Computed values

Ti2MnB2 (P4/mbm) by r2SCAN, harmonic → minimum optical phonon frequency at q = 0 (r2SCAN, imaginary given as negative) 177 1/cm, maximum Γ-point phonon frequency ω_max (r²SCAN, no non-analytic term correction) 762 1/cm, r2SCAN frequency of the softest cell-doubling mode (imaginary shown as negative) 155 1/cm, frequency of the leading phonon instability in r²SCAN (negative, 0 if no mode is unstable) 0 1/cm, r²SCAN maximum phonon frequency ω_max 762 1/cm, average phonon frequency ⟨ω⟩ calculated with r2SCAN 404 1/cm
spinel AgIn5S8, element: Ag, at: L by r2SCAN, harmonic → minimum optical phonon frequency at q = 0 (r2SCAN, imaginary given as negative) 47 1/cm, maximum Γ-point phonon frequency ω_max (r²SCAN, no non-analytic term correction) 366 1/cm, r2SCAN frequency of the softest cell-doubling mode (imaginary shown as negative) 34 1/cm, frequency of the leading phonon instability in r²SCAN (negative, 0 if no mode is unstable) 0 1/cm, r²SCAN maximum phonon frequency ω_max 366 1/cm, average phonon frequency ⟨ω⟩ calculated with r2SCAN 186 1/cm
Cs2MnTe2 (Ibam) by harmonic phonons (r2SCAN+rVV10, with PBEsol+U's Born charges) → minimum optical phonon frequency at q = 0 (r2SCAN, imaginary given as negative) 39 1/cm, maximum Γ-point phonon frequency ω_max (r²SCAN, no non-analytic term correction) 193 1/cm, r2SCAN frequency of the softest cell-doubling mode (imaginary shown as negative) 5 1/cm, frequency of the leading phonon instability in r²SCAN (negative, 0 if no mode is unstable) 0 1/cm, r²SCAN maximum phonon frequency ω_max 197 1/cm, average phonon frequency ⟨ω⟩ calculated with r2SCAN 85 1/cm
Sc2TiN3 (P-3m1), element: Ti by r2SCAN, harmonic → minimum optical phonon frequency at q = 0 (r2SCAN, imaginary given as negative) 184 1/cm, maximum Γ-point phonon frequency ω_max (r²SCAN, no non-analytic term correction) 616 1/cm, r2SCAN frequency of the softest cell-doubling mode (imaginary shown as negative) 122 1/cm, frequency of the leading phonon instability in r²SCAN (negative, 0 if no mode is unstable) 0 1/cm, r²SCAN maximum phonon frequency ω_max 652 1/cm, average phonon frequency ⟨ω⟩ calculated with r2SCAN 392 1/cm
LaAgTl2 (I4/mmm) by r2SCAN, harmonic → minimum optical phonon frequency at q = 0 (r2SCAN, imaginary given as negative) 30 1/cm, maximum Γ-point phonon frequency ω_max (r²SCAN, no non-analytic term correction) 123 1/cm, r2SCAN frequency of the softest cell-doubling mode (imaginary shown as negative) -14 1/cm, frequency of the leading phonon instability in r²SCAN (negative, 0 if no mode is unstable) -14 1/cm, r²SCAN maximum phonon frequency ω_max 126 1/cm
Sc2MoO6 (P42/mnm) by r2SCAN, harmonic → minimum optical phonon frequency at q = 0 (r2SCAN, imaginary given as negative) 43 1/cm, maximum Γ-point phonon frequency ω_max (r²SCAN, no non-analytic term correction) 831 1/cm, r2SCAN frequency of the softest cell-doubling mode (imaginary shown as negative) 22 1/cm, frequency of the leading phonon instability in r²SCAN (negative, 0 if no mode is unstable) 0 1/cm, r²SCAN maximum phonon frequency ω_max 831 1/cm, average phonon frequency ⟨ω⟩ calculated with r2SCAN 372 1/cm
Mn2ZnN (Cmcm) by r2SCAN, harmonic → minimum optical phonon frequency at q = 0 (r2SCAN, imaginary given as negative) 79 1/cm, maximum Γ-point phonon frequency ω_max (r²SCAN, no non-analytic term correction) 572 1/cm, r2SCAN frequency of the softest cell-doubling mode (imaginary shown as negative) 44 1/cm, frequency of the leading phonon instability in r²SCAN (negative, 0 if no mode is unstable) 0 1/cm, r²SCAN maximum phonon frequency ω_max 656 1/cm, average phonon frequency ⟨ω⟩ calculated with r2SCAN 266 1/cm
In5P3Te3 (Pmm2) by r2SCAN, harmonic → minimum optical phonon frequency at q = 0 (r2SCAN, imaginary given as negative) 27 1/cm, maximum Γ-point phonon frequency ω_max (r²SCAN, no non-analytic term correction) 330 1/cm, r2SCAN frequency of the softest cell-doubling mode (imaginary shown as negative) 17 1/cm, frequency of the leading phonon instability in r²SCAN (negative, 0 if no mode is unstable) 0 1/cm, r²SCAN maximum phonon frequency ω_max 331 1/cm, average phonon frequency ⟨ω⟩ calculated with r2SCAN 156 1/cm
TaSn2 (Fddd) by r2SCAN, harmonic → minimum optical phonon frequency at q = 0 (r2SCAN, imaginary given as negative) 51 1/cm, maximum Γ-point phonon frequency ω_max (r²SCAN, no non-analytic term correction) 208 1/cm, r2SCAN frequency of the softest cell-doubling mode (imaginary shown as negative) 34 1/cm, frequency of the leading phonon instability in r²SCAN (negative, 0 if no mode is unstable) 0 1/cm, r²SCAN maximum phonon frequency ω_max 208 1/cm, average phonon frequency ⟨ω⟩ calculated with r2SCAN 118 1/cm
AlGe2Bi (I-42d) by r2SCAN+rVV10, harmonic → minimum optical phonon frequency at q = 0 (r2SCAN, imaginary given as negative) 48 1/cm, maximum Γ-point phonon frequency ω_max (r²SCAN, no non-analytic term correction) 367 1/cm, r2SCAN frequency of the softest cell-doubling mode (imaginary shown as negative) 37 1/cm, frequency of the leading phonon instability in r²SCAN (negative, 0 if no mode is unstable) 0 1/cm, r²SCAN maximum phonon frequency ω_max 367 1/cm, average phonon frequency ⟨ω⟩ calculated with r2SCAN 173 1/cm
CrMnB3 (Cmcm) by r2SCAN, harmonic → minimum optical phonon frequency at q = 0 (r2SCAN, imaginary given as negative) 157 1/cm, maximum Γ-point phonon frequency ω_max (r²SCAN, no non-analytic term correction) 877 1/cm, r2SCAN frequency of the softest cell-doubling mode (imaginary shown as negative) 88 1/cm, frequency of the leading phonon instability in r²SCAN (negative, 0 if no mode is unstable) 0 1/cm, r²SCAN maximum phonon frequency ω_max 895 1/cm, average phonon frequency ⟨ω⟩ calculated with r2SCAN 465 1/cm
Sc3AlO6 (R-3) by r2SCAN, harmonic → minimum optical phonon frequency at q = 0 (r2SCAN, imaginary given as negative) 175 1/cm, maximum Γ-point phonon frequency ω_max (r²SCAN, no non-analytic term correction) 708 1/cm, r2SCAN frequency of the softest cell-doubling mode (imaginary shown as negative) 120 1/cm, frequency of the leading phonon instability in r²SCAN (negative, 0 if no mode is unstable) 0 1/cm, r²SCAN maximum phonon frequency ω_max 762 1/cm, average phonon frequency ⟨ω⟩ calculated with r2SCAN 407 1/cm
Zr4GaC3 (P63/mmc), at: M by r2SCAN, harmonic → minimum optical phonon frequency at q = 0 (r2SCAN, imaginary given as negative) 47 1/cm, maximum Γ-point phonon frequency ω_max (r²SCAN, no non-analytic term correction) 626 1/cm, r2SCAN frequency of the softest cell-doubling mode (imaginary shown as negative) -7 1/cm, r²SCAN maximum phonon frequency ω_max 644 1/cm, DFT-r2SCAN lowest phonon wavenumber at q = M (negative for an imaginary mode) -7 1/cm
AgIn2AsTe2 (I-4m2) by r2SCAN, harmonic → minimum optical phonon frequency at q = 0 (r2SCAN, imaginary given as negative) 30 1/cm, maximum Γ-point phonon frequency ω_max (r²SCAN, no non-analytic term correction) 204 1/cm, r2SCAN frequency of the softest cell-doubling mode (imaginary shown as negative) 22 1/cm, frequency of the leading phonon instability in r²SCAN (negative, 0 if no mode is unstable) 0 1/cm, r²SCAN maximum phonon frequency ω_max 213 1/cm, average phonon frequency ⟨ω⟩ calculated with r2SCAN 114 1/cm
Ho3Cu4Ge4 (Immm) by r2SCAN, harmonic → minimum optical phonon frequency at q = 0 (r2SCAN, imaginary given as negative) 30 1/cm, maximum Γ-point phonon frequency ω_max (r²SCAN, no non-analytic term correction) 242 1/cm, r2SCAN frequency of the softest cell-doubling mode (imaginary shown as negative) 48 1/cm, frequency of the leading phonon instability in r²SCAN (negative, 0 if no mode is unstable) 0 1/cm, r²SCAN maximum phonon frequency ω_max 246 1/cm, average phonon frequency ⟨ω⟩ calculated with r2SCAN 144 1/cm
YInS3 (Pnma), element: In by r2SCAN, harmonic → minimum optical phonon frequency at q = 0 (r2SCAN, imaginary given as negative) 59 1/cm, maximum Γ-point phonon frequency ω_max (r²SCAN, no non-analytic term correction) 322 1/cm, r2SCAN frequency of the softest cell-doubling mode (imaginary shown as negative) 33 1/cm, frequency of the leading phonon instability in r²SCAN (negative, 0 if no mode is unstable) 0 1/cm, r²SCAN maximum phonon frequency ω_max 327 1/cm, average phonon frequency ⟨ω⟩ calculated with r2SCAN 186 1/cm
Ba3Sc(CO3)F7 (Cmcm) by r2SCAN+rVV10, harmonic → minimum optical phonon frequency at q = 0 (r2SCAN, imaginary given as negative) 4 1/cm, maximum Γ-point phonon frequency ω_max (r²SCAN, no non-analytic term correction) 1572 1/cm, r2SCAN frequency of the softest cell-doubling mode (imaginary shown as negative) -16 1/cm, r²SCAN maximum phonon frequency ω_max 1605 1/cm
MgZr3C2 (P63/mmc), element: Zr by r2SCAN, harmonic → minimum optical phonon frequency at q = 0 (r2SCAN, imaginary given as negative) 17 1/cm, maximum Γ-point phonon frequency ω_max (r²SCAN, no non-analytic term correction) 578 1/cm, r2SCAN frequency of the softest cell-doubling mode (imaginary shown as negative) 13 1/cm, frequency of the leading phonon instability in r²SCAN (negative, 0 if no mode is unstable) 0 1/cm, r²SCAN maximum phonon frequency ω_max 616 1/cm, average phonon frequency ⟨ω⟩ calculated with r2SCAN 306 1/cm
Sb2S3 (R-3m) by r2SCAN+rVV10, harmonic → minimum optical phonon frequency at q = 0 (r2SCAN, imaginary given as negative) 51 1/cm, maximum Γ-point phonon frequency ω_max (r²SCAN, no non-analytic term correction) 291 1/cm, r2SCAN frequency of the softest cell-doubling mode (imaginary shown as negative) -56 1/cm, frequency of the leading phonon instability in r²SCAN (negative, 0 if no mode is unstable) -56 1/cm, r²SCAN maximum phonon frequency ω_max 291 1/cm
LiCaAl3N4 (I41/a), element: Ca by r2SCAN, harmonic → minimum optical phonon frequency at q = 0 (r2SCAN, imaginary given as negative) 32 1/cm, maximum Γ-point phonon frequency ω_max (r²SCAN, no non-analytic term correction) 887 1/cm, r2SCAN frequency of the softest cell-doubling mode (imaginary shown as negative) 31 1/cm, frequency of the leading phonon instability in r²SCAN (negative, 0 if no mode is unstable) 0 1/cm, r²SCAN maximum phonon frequency ω_max 904 1/cm, average phonon frequency ⟨ω⟩ calculated with r2SCAN 461 1/cm
Sb2As3Se9 (P21/c) by r2SCAN+rVV10, harmonic → minimum optical phonon frequency at q = 0 (r2SCAN, imaginary given as negative) 16 1/cm, maximum Γ-point phonon frequency ω_max (r²SCAN, no non-analytic term correction) 323 1/cm, r2SCAN frequency of the softest cell-doubling mode (imaginary shown as negative) 10 1/cm, frequency of the leading phonon instability in r²SCAN (negative, 0 if no mode is unstable) 0 1/cm, r²SCAN maximum phonon frequency ω_max 325 1/cm, average phonon frequency ⟨ω⟩ calculated with r2SCAN 136 1/cm
Y2Pt3Ge5 (Ibam), element: Y by r2SCAN, harmonic → minimum optical phonon frequency at q = 0 (r2SCAN, imaginary given as negative) 23 1/cm, maximum Γ-point phonon frequency ω_max (r²SCAN, no non-analytic term correction) 271 1/cm, r2SCAN frequency of the softest cell-doubling mode (imaginary shown as negative) 32 1/cm, frequency of the leading phonon instability in r²SCAN (negative, 0 if no mode is unstable) 0 1/cm, r²SCAN maximum phonon frequency ω_max 274 1/cm, average phonon frequency ⟨ω⟩ calculated with r2SCAN 140 1/cm
SrCu2As2 (I4/mmm) by r2SCAN, harmonic → minimum optical phonon frequency at q = 0 (r2SCAN, imaginary given as negative) -42 1/cm, maximum Γ-point phonon frequency ω_max (r²SCAN, no non-analytic term correction) 190 1/cm, r2SCAN frequency of the softest cell-doubling mode (imaginary shown as negative) -44 1/cm, frequency of the leading phonon instability in r²SCAN (negative, 0 if no mode is unstable) -44 1/cm, r²SCAN maximum phonon frequency ω_max 195 1/cm
NiHfF6 (R-3) by harmonic phonons (r2SCAN, with PBEsol+U's Born charges) → minimum optical phonon frequency at q = 0 (r2SCAN, imaginary given as negative) 101 1/cm, maximum Γ-point phonon frequency ω_max (r²SCAN, no non-analytic term correction) 653 1/cm, r2SCAN frequency of the softest cell-doubling mode (imaginary shown as negative) 53 1/cm, frequency of the leading phonon instability in r²SCAN (negative, 0 if no mode is unstable) 0 1/cm, r²SCAN maximum phonon frequency ω_max 653 1/cm, average phonon frequency ⟨ω⟩ calculated with r2SCAN 276 1/cm